{"compound": "N on Si's site near the interface of SiO2 on Si(001)", "system": "1.4 Å into the Si from interface 2, at a site bonded to 4 Si", "method": "HSE06", "remark": "one site in one model; this method missed its lab check", "Et − Ev (+1/0), Si [eV]": 0.17, "(+1/0) charge transition level below the CBM of Si [eV]": 0.96, "defect level (+1/0) above EV of a-SiO2 [eV]": 4.03, "separation between the amorphous SiO2 conduction-band edge and the +1/0 trap level, EC − Et [eV]": 3.44, "Et − Ev (0/-1), Si [eV]": 0.93, "(0/-1) charge transition level below the CBM of Si [eV]": 0.20}
{"compound": "single Si vacancy in the near-interface region of Si2N2O on (001)-oriented Si", "system": "2.1 Å into the Si from interface 2, Si coordination 4", "method": "HSE06", "remark": "one site in one model; one charge is only metastable; this method missed its lab check", "Et − Ev (+2/+1), Si [eV]": -0.20, "(+2/+1) charge transition level below the CBM of Si [eV]": 1.32, "defect level (+2/+1) above EV of a-Si2N2O [eV]": 1.59, "separation between the amorphous Si2N2O conduction-band edge and the +2/+1 trap level, EC − Et [eV]": 3.42, "Et − Ev (0/-1), Si [eV]": 1.14, "(0/-1) charge transition level below the CBM of Si [eV]": -0.01}
{"compound": "interstitial Si near the interface of HfO2/SiO2 on Si(001)", "system": "2.5 Å into the amorphous HfO2 from interface 2, the first interface of SiO2 with HfO2, bonded to 1 Hf + 3 O at charge +2, bonded to 1 Hf + 3 O at charge 0", "method": "TASK", "remark": "one site in one model; a metastable level in HSE06; not converged with the cell's size; the same calculation in HSE06 missed its lab check", "Et − Ev (+1/0), Si [eV]": 0.70}
{"compound": "interstitial Si near the interface of Si4O5N2 on Si(001)", "system": "1.6 Å into the Si from interface 1, bonded to 1 N + 1 O + 1 Si at charge +2, bonded to 2 Si at charge -1", "method": "TASK", "remark": "one site in one model; one charge is only metastable; the defect moves or rebonds away from this site; its depth differs with its charge; the same calculation in HSE06 missed its lab check", "Et − Ev (+2/0), Si [eV]": -0.58, "Et − Ev (0/-1), Si [eV]": 1.84}
{"compound": "interstitial O near the interface of HfO2 on Si(001)", "system": "6.5 Å into the amorphous HfO2 from interface 1, the upper (001) face of Si against HfO2, bonded to 3 Hf + 1 O at charge 0, bonded to 3 Hf at charge -2", "method": "TASK", "remark": "one site in one model; one charge is only metastable; includes a wider rearrangement of the stack; its depth differs with its charge; the same calculation in HSE06 missed its lab check", "Et − Ev (0/-2), Si [eV]": -1.65}